First-principles data

wurtzite indium mononitride (P63mc), Zn at the In position; r2SCAN with HSE06 band edges (remark: this method missed its lab check); highest stable charge 0.00 e; lowest stable charge -1 e
zinc-blende cadmium monosulfide, Si at the S position; DD-RSH-CAM (remark: a further charge may be stable); highest stable charge 4 e; lowest stable charge -1 e
Si2ON2 (Cmc21), W on Si's site; DD-RSH-CAM; highest stable charge 2 e; lowest stable charge -3 e
α-Al2O3 (R-3c), interstitial P; DD-RSH-CAM (remark: a lower state may be missing; this method missed its lab check); highest stable charge 5 e; lowest stable charge -3 e
zinc-blende GeSi, Cr at the Si position; HSE06 (remark: this method missed its lab check); highest stable charge 0.00 e; lowest stable charge -1 e
rutile titanium(IV) oxide, P at an interstitial site; r2SCAN with HSE06 band edges (remark: a lower state may be missing; a further charge may be stable); highest stable charge 5 e; lowest stable charge 3 e
wurtzite AlN (P63mc), interstitial Mn; DD-RSH-CAM (remark: a lower state may be missing; a charge may not be stable; this method missed its lab check); highest stable charge 4 e; lowest stable charge -2 e
monoclinic InAl7N8 (Cm), Sn at the Al position, ordered alloy, Wyckoff position 2a, coordinated by 4 N at an average distance of 1.91 Å; DD-RSH-CAM (remark: a lower state may be missing; a further charge may be stable; this method missed its lab check); highest stable charge 1 e; lowest stable charge -1 e
3R-moly disulfide, Co at the Mo position; r2SCAN+rVV10 with HSE06 band edges (remark: a further charge may be stable; this method missed its lab check); highest stable charge 0.00 e; lowest stable charge -2 e
hexagonal boron nitride, H at the N position; HSE06; highest stable charge 2 e; lowest stable charge -1 e
ceria (ceric oxide), Al at the Ce position; r2SCAN with HSE06 band edges (remark: this method missed its lab check); highest stable charge 3 e; lowest stable charge -1 e
rhombohedral yttrium oxide fluoride (R-3m), N at an interstitial site; HSE06 (remark: a lower state may be missing; a further charge may be stable; the carriers may be the host's own; a charge may not be stable; this method missed its lab check); highest stable charge 3 e
alpha-germanium(II) telluride (R3m), Si at the Te position; r2SCAN+rVV10 with HSE06 band edges (remark: a further charge may be stable; this method missed its lab check); highest stable charge 0.00 e; lowest stable charge -2 e
m-zirconium(IV) oxide, Ge at the Zr position; DD-RSH-CAM (remark: the carriers may be the host's own; a charge may not be stable); highest stable charge 2 e
HfZrO4 (Cmmm), interstitial W; r2SCAN with HSE06 band edges (remark: a lower state may be missing; a further charge may be stable); highest stable charge 6 e
YAl3N4 (Cm), Cu on Al's site, an ordered alloy, on the 2a site with 4 N neighbours at a mean 1.96 Å; DD-RSH-CAM (remark: the carriers may be the host's own; a charge may not be stable; a further charge may be stable; this method missed its lab check); highest stable charge 4 e
hexagonal lanthanum sesquioxide (P-3m1), Cu at an interstitial site; DD-RSH-CAM (remark: a further charge may be stable; a lower state may be missing; this method missed its lab check); highest stable charge 3 e; lowest stable charge -1 e
zinc-blende aluminum monophosphide (F-43m), Ru at an interstitial site; DD-RSH-CAM (remark: a lower state may be missing; this method missed its lab check); highest stable charge 2 e; lowest stable charge 0.00 e
C (Fd-3m), Bi on C's site; HSE06 (remark: this method missed its lab check); highest stable charge 1 e
Al7BN8 (Cm), Ti on B's site, an ordered alloy; HSE06 (remark: this method missed its lab check); highest stable charge 1 e; lowest stable charge -1 e
4H-carborundum, Rh at the Si position, substitutional site 2b, coordination number 4 with C ligands, mean bond length at the site 1.89 Å; HSE06; highest stable charge 1 e; lowest stable charge -2 e
tetragonal lead(II) titanate, H at an interstitial site; DD-RSH-CAM (remark: a lower state may be missing; this method missed its lab check); highest stable charge 1 e; lowest stable charge -1 e
MgAl2O4 spinel (Fd-3m), H on O's site; r2SCAN with HSE06 band edges (remark: a charge may not be stable; a further charge may be stable; this method missed its lab check); highest stable charge 1 e; lowest stable charge -1 e
beta-Si3N4 (P63/m), interstitial Zn; HSE06 (remark: a lower state may be missing; this method missed its lab check); highest stable charge 2 e; lowest stable charge -2 e